Pt2Pd8Sn(001) surface in C2/m, 11.9 Å thick layer / r²SCAN / surface energy 2.0 J m-2
Y2Cu2O5(100) surface in C2/m, 17.2 Å thick layer / r²SCAN / surface energy 0.8 J m-2
Y2Sc2AlN5(110) surface in C2/m, 12.1 Å thick layer / PBEsol / surface energy 2.2 J m-2
Ca3Pd2Sn3 in C2/m, (010) surface, 11.5 Å film / BEEF-vdW (remark: doubtful: it includes the strain energy of another functional's geometry) / surface energy 1.0 J m-2
Nb3W4Mo4(110) surface in C2/m, 8.9 Å thick layer / r2SCAN+D3(BJ) (remark: doubtful: it includes the strain energy of another functional's geometry) / surface energy 3.7 J m-2
Na4SnSe4(001) surface in P-421c, 14.5 Å thick layer / PBEsol / surface energy 0.3 J m-2
In2Ga3PAs4(010) surface in Imm2, 10.2 Å thick layer / HSE06 / surface energy 0.6 J m-2
InSn2Te3(11-20) surface in P-3m1, 6.6 Å thick layer / PET-OMAD-S (machine-learned potential) / surface energy 0.4 J m-2
Cu2InAlTe4(100) surface in I-4, 15.2 Å thick layer / PBEsol+D3(BJ) (remark: doubtful: it includes the strain energy of another functional's geometry) / surface energy 0.9 J m-2
PdCrO4(100) surface in Cmmm, 9.4 Å thick layer / PBEsol / surface energy 1.0 J m-2
PdNiP in P4/nmm, (100) surface, 3.6 Å film / r²SCAN / surface energy 1.2 J m-2
HfRh2Al5(100) surface in I4/mmm, 10.1 Å thick layer / PBEsol / surface energy 2.0 J m-2
La2AgSi(010) surface in P21/m, 4.4 Å thick layer / PBEsol / surface energy 0.9 J m-2
In3Al2Sb5(100) surface in I-4m2, 4.5 Å thick layer / PBEsol / surface energy 0.4 J m-2
InBiSe2(11-20) surface in R3m, 4.2 Å thick layer / HSEsol (remark: doubtful: it includes the strain energy of another functional's geometry) / surface energy 0.3 J m-2
TlCl in Fm-3m, (001) surface, 19.0 Å film / PBEsol / surface energy 0.1 J m-2
CaAgBi(10-10) surface in P63mc, 8.3 Å thick layer / PBEsol / surface energy 0.9 J m-2
LaPb(001) surface in I41/amd, 16.6 Å thick layer / LDA (remark: doubtful: it includes the strain energy of another functional's geometry) / surface energy 0.7 J m-2
Ti2Se in C2/m, (001) surface, 9.1 Å film / HISS (remark: doubtful: it includes the strain energy of another functional's geometry) / surface energy 0.8 J m-2
BaRuZnP(100) surface in P4/nmm, 5.9 Å thick layer / BEEF-vdW (remark: doubtful: it includes the strain energy of another functional's geometry) / surface energy 0.9 J m-2
AcHO2(100) surface in P21, 12.7 Å thick layer / PBEsol / surface energy 0.5 J m-2
Au3Sb2(0001) surface in P-3m1, 8.2 Å thick layer / HSE06 (remark: doubtful: it includes the strain energy of another functional's geometry) / surface energy 0.9 J m-2
Y3Rh2NiIn3(10-10) surface in P-62m, 19.3 Å thick layer / r2SCAN+rVV10 (remark: doubtful: it includes the strain energy of another functional's geometry) / surface energy 1.6 J m-2
YLuO3(11-20) surface in R3c, 11.4 Å thick layer / WC (remark: doubtful: it includes the strain energy of another functional's geometry) / surface energy 1.4 J m-2
ScAg2Zn in Cmcm, (010) surface, 10.2 Å film / SG4 (remark: doubtful: it includes the strain energy of another functional's geometry) / surface energy 1.1 J m-2
Pd2NiAu(11-20) surface in R-3m, 6.9 Å thick layer / HSE06 (remark: doubtful: it includes the strain energy of another functional's geometry) / surface energy 1.5 J m-2
V3PtN(100) surface in C2/m, 4.4 Å thick layer / r²SCAN / surface energy 2.7 J m-2
Ta5Mo3(110) surface in P4/mmm, 9.1 Å thick layer / HSE06 (remark: doubtful: it includes the strain energy of another functional's geometry) / surface energy 2.8 J m-2
Ba2SrWO6(010) surface in C2/m, 12.0 Å thick layer / PET-OMAD-S (machine-learned potential) / surface energy 0.9 J m-2
RhCoZnSn(110) surface in F-43m, 4.3 Å thick layer / HSE06 (remark: doubtful: it includes the strain energy of another functional's geometry) / surface energy 1.1 J m-2
MgMn2F6(0001) surface in R-3, 20.3 Å thick layer / PBEsol (remark: doubtful: the cell's symmetry or starting geometry may have kept it from a lower structure) / surface energy 0.4 J m-2
RhCu3 in I4/mmm, (100) surface, 7.3 Å film / r2SCAN+SOC / surface energy 1.9 J m-2